Calculations on a (0001)-oriented Ti2NbTe6 surface in P-31m with r²SCAN+D4 yield a surface energy per unit area of 0.1 J/m^2. Calculations on the (0001) surface of Ti6Be2C7 in R-3m with r2SCAN yield an electron work function of 4.0 eV.